formula & symmetry & case & theory & remark & transverse orbital magnetoresistance Δρ/ρ at Bλ = 100 T nm (averaged over three axes) [%] & transverse orbital magnetoresistance Δρ/ρ at Bλ = 1000 T nm (averaged over three axes) [%] & orbital Δρ∥/ρ0 averaged over three axes at Bℓ = 100 T·nm [%] & orbital Δρ∥/ρ0 averaged over three axes at Bℓ = 1000 T·nm [%] \\
\hline
GeHfPd & P21/m & structure optimized with r2SCAN, axes chosen so that c > a > b & r2SCAN + Boltzmann transport with a constant mean free path & not checked against measurements & 3.1 & 81 & 1.8 & 30 \\
InLi2Rh & F-43m & crystal structure from r2SCAN & PBEsol + Boltzmann transport with a constant mean free path & not checked against measurements & 0.60 & 21 & 0.21 & 5.3 \\
tetragonal NiZn & - & crystal structure from r2SCAN & LAK + Boltzmann transport with a constant mean free path & not checked against measurements & 0.44 & 15 & 0.081 & 1.8 \\
BaNiSn3 & I4mm & crystal structure from r2SCAN & HSE06 + Boltzmann transport with a constant mean free path & not checked against measurements & 2.3 & 50 & 1.6 & 23 \\
Pt8In2As & P4/mmm & r2SCAN structure & PBEsol + Boltzmann transport with a constant mean free path & not checked against measurements & 3.0 & 63 & 1.3 & 18 \\
Mg2Rh5GeB2 & P4/mbm & r2SCAN structure & PBEsol + Boltzmann transport with a constant mean free path & not checked against measurements & 4.8 & 90 & 2.3 & 39 \\
ullmannite NiSSb & - & crystal structure from r2SCAN & r2SCAN + spin-orbit coupling + Boltzmann transport with a constant mean free path & not checked against measurements & 1.5 & 60 & 0.52 & 11 \\
Te4Zr5 & I4/m & crystal structure from r2SCAN & PBEsol + Boltzmann transport with a constant mean free path & not checked against measurements & 2.6 & 70 & 1.4 & 34 \\
HfOsP & P-62m & crystal structure from r2SCAN & r2SCAN + spin-orbit coupling + Boltzmann transport with a constant mean free path & not checked against measurements & 2.2 & 50 & 1.0 & 21 \\
HfNi3 & R-3m & crystal structure from r2SCAN & LAK + Boltzmann transport with a constant mean free path & not checked against measurements & 1.2 & 44 & 0.57 & 13 \\
Al3NiY & Pnma & structure optimized with r2SCAN, axes chosen so that c > a > b & r2SCAN + Boltzmann transport with a constant mean free path & not checked against measurements & 2.0 & 44 & 0.67 & 12 \\
Cs2Cu5Se4 & Cmcm & r2SCAN-relaxed structure, a < c < b & LAK + Boltzmann transport with a constant mean free path & not checked against measurements & 2.6 & 61 & 1.2 & 16 \\